Computed values

rigid-ion Morse (force field) run on ordered Zr₀.₅Ti₀.₅O₂ [Cmmm, #65], uniaxially strained by -1.5% along [001] finished: mean atomic volume = 11.5 Å3/atom